Computed values

Within r²SCAN+rVV10, a film of LaOCl(001) (P4/nmm) on WN(10-10) (P-6m2) (remark: an idealized interface; this method failed its lab check) is found to have an inverse interface capacitance 1/Ci (ions frozen) of 7.0 m²/F and a clamped-ion equivalent oxide thickness change ΔEOT of 2.4 Å.

Within r²SCAN+rVV10 with HSE06 band edges, a SrF2(110) (Fm-3m)/GaAs(110) (F-43m) junction (remark: this method missed its lab check) is found to have a conduction band offset Ec(SrF2) − Ec(GaAs) of 1.53 eV.

Within DFT (r2SCAN), H_i at the Ti(0001)/4H-SiC(0001) interface (areal density 3.05 × 10¹⁴ cm⁻²) (remark: an idealized interface; this method failed its lab check on Si and Ge) is found to have a change in n-type Schottky barrier height (doped − undoped) of -0.04 eV.

Within r²SCAN+rVV10 with HSE06 band edges, a FeGa3(001) (P42/mnm)/MgO(100) (Fm-3m) junction is found to have a valence band offset Ev(FeGa3) − Ev(MgO) of 3.11 eV and a conduction band offset Ec(FeGa3) − Ec(MgO) of -2.67 eV.

Within r²SCAN+rVV10, P4/mmm TlAlF4(001) on P63mc AlN(11-20) is found to have a work of separation (WoS) of 0.42 J/m2, a closest atomic contact across the interface of 2.56 Å and an interface dipole of -0.50 eV.

Within r²SCAN with hybrid band edges, the Be0.7Ta0.3O0.88N0.38/4H-SiC interface (remark: a learned potential made the glass) is found to have a VBO (hole barrier) of 1.438 eV.

a film of CaCd2P2(0001) (P-3m1) on Ag5SbS4(110) (Cmc21) was studied in r²SCAN+rVV10, where its work of separation (WoS) equals 0.50 J/m2, its closest atomic contact across the interface equals 2.51 Å and its interface dipole equals -0.55 eV.

the Tm0.9Mg0.1O1.45/4H-SiC interface was studied in r²SCAN with hybrid band edges (remark: a learned potential made the glass; this method failed a lab check: barrier for electrons; 4f levels left out), where its CBO (Tm0.9Mg0.1O1.45 relative to 4H-SiC) equals 0.041 eV.

Within r²SCAN+rVV10, a Ti(0001)/BN(0001) (layered boron nitride structure) stack (remark: this method failed its lab check) is found to have an interfacial cleavage energy of 0.91 J/m2, an adhesion work (no more than twice the surface energy of the metal) of 0.91 J/m2 and a contact angle of 128 degrees.

Within r²SCAN+rVV10, a film of NbC(100) (Fm-3m) on Rb2S3(110) (Cmc21) (remark: this method failed a lab check: work of separation) is found to have a work of separation (WoS) of 0.46 J/m2.

a film of Y2C(0001) (R-3m) on LuMg(110) (Pm-3m) was studied in r²SCAN+rVV10, where its work of separation (WoS) equals 1.91 J/m2, its closest atomic contact across the interface equals 3.18 Å and its contact potential equals 0.06 eV.

Within r²SCAN+rVV10 with HSE06 band edges, a CdS(10-10) (P63mc)/Mg2Si(110) (Fm-3m) junction is found to have a valence band offset Ev(CdS) − Ev(Mg2Si) of -1.53 eV and a conduction band offset Ec(CdS) − Ec(Mg2Si) of 0.12 eV.

Within r²SCAN+rVV10, a film of TmMg(110) (Pm-3m) on YCuO2(10-10) (P63/mmc) (remark: this method failed a lab check: work of separation) is found to have a work of separation (WoS) of 1.99 J/m2.

AlN(0001) with a Nb3In overlayer was studied in r²SCAN with HSE06 band edges (remark: this method failed its lab check), where its electron injection barrier equals 2.47 eV and its hole injection barrier equals 3.14 eV.

Cmcm InI(010) on R-3m ScAlCO(01-12) was studied in r²SCAN+rVV10 with HSE06 band edges, where its valence band offset Ev(InI) − Ev(ScAlCO) equals -1.15 eV and its conduction band offset Ec(InI) − Ec(ScAlCO) equals -0.90 eV.

Nb5Si3 on AlGaN2(0001) was studied in DFT (r2SCAN), where its interface energy E_int equals 1.83 J/m2.

Within r²SCAN+rVV10 with HSE06 band edges, a GaP(110) (F-43m)/AgInTe2(110) (I-42d) junction is found to have a valence band offset Ev(GaP) − Ev(AgInTe2) of 0.02 eV and a conduction band offset Ec(GaP) − Ec(AgInTe2) of 1.44 eV.

Within r²SCAN+rVV10 with HSE06 band edges, I-42d AgAlS2(103) on R-3 ZnSnF6(01-12) is found to have a valence band offset Ev(AgAlS2) − Ev(ZnSnF6) of 4.51 eV and a conduction band offset Ec(AgAlS2) − Ec(ZnSnF6) of 1.37 eV.

Pnma SrH2(100) on P-1 HfZrO4(001) [baddeleyite (001)] was studied in r²SCAN+rVV10 with HSE06 band edges, where its valence band offset Ev(SrH2) − Ev(HfZrO4) equals 1.34 eV and its conduction band offset Ec(SrH2) − Ec(HfZrO4) equals 0.19 eV.

Within r²SCAN+rVV10 with HSE06 band edges, a ZrO2(100) (P42/nmc)/ScAlO3(001) (Pnma) junction is found to have a valence band offset Ev(ZrO2) − Ev(ScAlO3) of -0.34 eV and a conduction band offset Ec(ZrO2) − Ec(ScAlO3) of -1.18 eV.

Within r²SCAN+rVV10 with HSE06 band edges, a ZnSnP2(110) (I-42d)/CuAlSe2(110) (I-42d) junction (remark: not checked against measurements) is found to have a valence band offset Ev(ZnSnP2) − Ev(CuAlSe2) of 0.35 eV and a conduction band offset Ec(ZnSnP2) − Ec(CuAlSe2) of -0.24 eV.

Within r²SCAN+rVV10 with HSE06 band edges, a GeO2(110) (P42/mnm)/Ag3AsSe3(11-20) (R3c) junction is found to have a valence band offset Ev(GeO2) − Ev(Ag3AsSe3) of -3.21 eV and a conduction band offset Ec(GeO2) − Ec(Ag3AsSe3) of -0.80 eV.

Within r²SCAN+rVV10, P63/mmc Ru(0001) on R3m BaTiO3(11-20) is found to have a closest atomic contact across the interface of 2.02 Å and an interface dipole of 1.54 eV.

Within r²SCAN+rVV10, a Ti(0001)/Al2O3(100) (β-gallia structure) stack is found to have an interfacial separation of 2.17 Å.